Calculated properties

Pt$_{2}$InSe$_{3}$ (#164) | r²SCAN | average atomic basin volume of platinum from Bader analysis 20.0 Å³ | average atomic basin volume of indium from Bader analysis 21.2 Å³ | average atomic basin volume of selenium from Bader analysis 22.9 Å³
Rb$_{2}$GeBr$_{5}$Cl (#107) | r²SCAN+rVV10 | average atomic basin volume of rubidium from Bader analysis 27.8 Å³ | average atomic basin volume of germanium from Bader analysis 10.7 Å³ | average atomic basin volume of bromine from Bader analysis 35.3 Å³ | average atomic basin volume of chlorine from Bader analysis 31.4 Å³
Ca2Rh3IrAs4 (P-4m2) | r²SCAN | average atomic basin volume of calcium from Bader analysis 13.2 Å³ | average atomic basin volume of rhodium from Bader analysis 19.2 Å³ | average atomic basin volume of iridium from Bader analysis 21.6 Å³ | average atomic basin volume of arsenic from Bader analysis 18.2 Å³
Ag5Au2Bi (Immm) | r²SCAN | average atomic basin volume of silver from Bader analysis 17.8 Å³ | average atomic basin volume of gold from Bader analysis 20.3 Å³ | average atomic basin volume of bismuth from Bader analysis 24.0 Å³
HfZr$_{3}$Co$_{8}$ (#160) | r²SCAN | average atomic basin volume of hafnium from Bader analysis 13.9 Å³ | average atomic basin volume of zirconium from Bader analysis 13.7 Å³ | average atomic basin volume of cobalt from Bader analysis 14.0 Å³
Ba$_{8}$Mn$_{8}$O$_{21}$ (#6) | r²SCAN+U | average atomic basin volume of barium from Bader analysis 22.9 Å³ | average atomic basin volume of manganese from Bader analysis 8.8 Å³ | average atomic basin volume of oxygen from Bader analysis 13.0 Å³
SrTm2O4 (Pnma) | r²SCAN | average atomic basin volume of strontium from Bader analysis 16.0 Å³ | average atomic basin volume of thulium from Bader analysis 12.2 Å³ | average atomic basin volume of oxygen from Bader analysis 14.3 Å³
Sb$_{5}$O$_{6}$(PO$_{4}$) (#19) | r²SCAN | average atomic basin volume of antimony from Bader analysis 19.6 Å³ | average atomic basin volume of phosphorus from Bader analysis 2.9 Å³ | average atomic basin volume of oxygen from Bader analysis 14.5 Å³
SrMg2PtSi (I4mm) | r²SCAN | average atomic basin volume of strontium from Bader analysis 19.5 Å³ | average atomic basin volume of magnesium from Bader analysis 7.2 Å³ | average atomic basin volume of platinum from Bader analysis 41.4 Å³ | average atomic basin volume of silicon from Bader analysis 35.5 Å³
Ba$_{2}$NpO$_{5}$ (#15) | r²SCAN+U | average atomic basin volume of barium from Bader analysis 25.0 Å³ | average atomic basin volume of neptunium from Bader analysis 14.4 Å³ | average atomic basin volume of oxygen from Bader analysis 16.0 Å³
Sc$_{3}$Ni$_{8}$Pd (#160) | r²SCAN | average atomic basin volume of scandium from Bader analysis 10.3 Å³ | average atomic basin volume of nickel from Bader analysis 13.5 Å³ | average atomic basin volume of palladium from Bader analysis 17.8 Å³
BaCo$_{2}$Al$_{5}$ (#71) | r²SCAN | average atomic basin volume of barium from Bader analysis 26.3 Å³ | average atomic basin volume of cobalt from Bader analysis 31.1 Å³ | average atomic basin volume of aluminum from Bader analysis 12.3 Å³
BaZrO3 (Imma) | r²SCAN | average atomic basin volume of barium from Bader analysis 22.6 Å³ | average atomic basin volume of zirconium from Bader analysis 9.9 Å³ | average atomic basin volume of oxygen from Bader analysis 14.0 Å³
Pb4ScSb3O13 (R3m) | r²SCAN | average atomic basin volume of lead from Bader analysis 21.5 Å³ | average atomic basin volume of scandium from Bader analysis 8.4 Å³ | average atomic basin volume of antimony from Bader analysis 8.9 Å³ | average atomic basin volume of oxygen from Bader analysis 13.5 Å³
C$_{4}$H$_{3}$Cl$_{4}$O$_{4}$Rb (#2) | r²SCAN+rVV10 | average atomic basin volume of rubidium from Bader analysis 25.4 Å³ | average atomic basin volume of hydrogen from Bader analysis 3.8 Å³ | average atomic basin volume of carbon from Bader analysis 5.8 Å³ | average atomic basin volume of oxygen from Bader analysis 16.3 Å³ | average atomic basin volume of chlorine from Bader analysis 29.3 Å³
FePuF$_{6}$ (#2) | r²SCAN+U | average atomic basin volume of iron from Bader analysis 7.4 Å³ | average atomic basin volume of plutonium from Bader analysis 18.1 Å³ | average atomic basin volume of fluorine from Bader analysis 14.3 Å³